compound & symmetry & case & method & remark & largest atomic spin magnetic moment [μ_B] \\
\hline
VSe (vanadium(II) selenide) & No. 194 & (10-10) plane strained biaxially by +2.4%, remaining dimensions unchanged & HISS & not the ground state & 2.772 \\